First-principles data

rVV10 predicts that Ti5S2Se6Te2 (P3m1, #156) has a stiffness matrix element C33 of 41.93 GPa, a stiffness matrix element C44 of 11.57 GPa and a Poisson's ratio νH in the Hill approximation of 0.257.
HISS predicts that SrRhGa (P4/nmm, #129) has a stiffness matrix element C33 of 33.01 GPa, a stiffness matrix element C44 of 25.07 GPa, a Poisson's ratio νH in the Hill approximation of 0.184, a polycrystalline longitudinal elastic wave velocity vl of 3.688 km/s, a speed of sound (shear waves, polycrystal) of 2.296 km/s and a Debye temperature from elastic constants of 260.2 K.